Calculations on thermal ALD growth of Rh on the Rh(211) surface by alternating (η5-C5H5)Rh(η4-C4H6) and O3 pulses (doses: 10 Pa for 2 s then 100 Pa for 10 s, with 5 s purges) with a mean-field microkinetic model on optB88-vdW//rev-vdW-DF2 (worse than guessing on published processes) (remark: this model missed its lab check; every site acts as a step edge in the model; the precursor already loosens a ligand as it lands; the model has no sink for the precursor's carbon, so any that stays limits growth; no sign that the precursor is stable; crowding rests on a rough rule; saturation is unsure, as dense layers rebuild the surface) yield a maximum deposition temperature within the ALD window, scanned from 50 to 400 °C of 400 °C.